Calculated properties

Ta3Al5 (Pmmm) was studied in PBE, where its a-axis lattice constant equals 3.874 Å, its lattice constant b equals 4.076 Å and its c equals 8.303 Å.

HfTa2Mo2C5 (C2/m) was studied in PBE, where its a-axis lattice constant equals 10.55 Å, its lattice constant b equals 3.142 Å and its c equals 7.738 Å.

Within PBEsol, a Ba(K) center in K2NiO2 (I4/mmm) (-1% (001) epitaxial strain, dopant fraction 1/10) is found to have an a-axis lattice constant of 3.879 Å, a c of 12.68 Å and a ΔV/V (per-atom volumes) of -0.071 %.

Within PBEsol, an In(Sb) center in Th2SbN2 (I4/mmm) (-2% (001) epitaxial strain, dopant fraction 1/5) is found to have an a-axis lattice constant of 3.930 Å, a c of 13.75 Å, a mean distance between the dopant and its 20 nearest neighbours of 3.774 Å and a ΔV/V (per-atom volumes) of -0.898 %.